cubic TaNiSi (tantalum nickel silicide) in F$\bar{4}$3m by revPBE => density of states N(E) averaged over approximately E$_{F}$ ± 0.2 eV 0.755 states/eV per atom, average band velocity magnitude at E$_{F}$ 3.690 10⁵ m/s
tetragonal MoGeSi in P4/mmm, -0.75% biaxial strain in the (001) plane by PBEsol => density of states N(E) averaged over approximately E$_{F}$ ± 0.2 eV 0.156 states/eV per atom, energy difference ΔE with respect to the unstrained lattice 2.503 meV/atom, average in-plane normal stress (+ tensile, − compressive) -3.518 GPa
trigonal GaInPSb in P3m1, -1% biaxial strain in the (0001) plane by r²SCAN+D3(BJ) => density of states N(E) averaged over approximately E$_{F}$ ± 0.2 eV 0.132 states/eV per atom
tetragonal ordered FeS$_{0.25}$Te$_{0.75}$ in I4mm, at 6 GPa by LDA => density of states N(E) averaged over approximately E$_{F}$ ± 0.2 eV 0.912 states/eV per atom, spin polarization P close to the Fermi level -20.75 %, max. atomic spin moment m$_{s}$ 1.690 μ_B
A15 GaMo$_{3}$ in Pm$\bar{3}$n, +0.75% biaxial strain in the (001) plane by PW91 => density of states N(E) averaged over approximately E$_{F}$ ± 0.2 eV 0.467 states/eV per atom
cubic Mn-Co-Ni compound MnCoNi$_{2}$ in F$\bar{4}$3m by PBE (remark: doubtful) => density of states N(E) averaged over approximately E$_{F}$ ± 0.2 eV 1.378 states/eV per atom
tetragonal SbVO$_{4}$ in I$\bar{4}$m2, on the lattice of SbTaO4 by PBE (remark: doubtful) => density of states N(E) averaged over approximately E$_{F}$ ± 0.2 eV 0.124 states/eV per atom
Co2GaAl in P4/mmm, +1% biaxial strain in the (110) plane by PBE => density of states N(E) averaged over approximately E$_{F}$ ± 0.2 eV 0.544 states/eV per atom, average band velocity magnitude at E$_{F}$ 2.492 10⁵ m/s, energy difference ΔE with respect to the unstrained lattice 2.468 meV/atom, average in-plane normal stress (+ tensile, − compressive) 3.382 GPa
hexagonal CaCuP (calcium copper phosphide) in P6$_{3}$/mmc by optB88-vdW => density of states N(E) averaged over approximately E$_{F}$ ± 0.2 eV 0.143 states/eV per atom
LaZn2 in Imma by PBEsol => density of states N(E) averaged over approximately E$_{F}$ ± 0.2 eV 0.803 states/eV per atom
tetragonal RuNbO$_{4}$ (ruthenium niobium oxide) in I$\bar{4}$m2 by PBEsol => density of states N(E) averaged over approximately E$_{F}$ ± 0.2 eV 0.585 states/eV per atom
rock-salt yttrium monoantimonide in Fm$\bar{3}$m by PBEsol => density of states N(E) averaged over approximately E$_{F}$ ± 0.2 eV 0.149 states/eV per atom, melting point 2183 K, average band velocity magnitude at E$_{F}$ 7.388 10⁵ m/s [measured: melting point = 2580 K (NaCl type)]
Ti3Co3Ge2Si in P-62m by LDA => density of states N(E) averaged over approximately E$_{F}$ ± 0.2 eV 0.866 states/eV per atom, max. atomic spin moment m$_{s}$ 0.000 μ_B
orthorhombic ordered Ta$_{1.5}$Nb$_{1.5}$Si$_{2}$ in Amm2 by PBE => density of states N(E) averaged over approximately E$_{F}$ ± 0.2 eV 0.629 states/eV per atom
cubic WCo$_{2}$Si (tungsten cobalt silicide) in Fm$\bar{3}$m by r2SCAN => density of states N(E) averaged over approximately E$_{F}$ ± 0.2 eV 0.365 states/eV per atom, average band velocity magnitude at E$_{F}$ 3.672 10⁵ m/s, spin polarization P close to the Fermi level 61.63 %, max. atomic spin moment m$_{s}$ 1.492 μ_B
NbWS4, sheet by PBEsol => density of states N(E) averaged over approximately E$_{F}$ ± 0.2 eV 0.431 states/eV per atom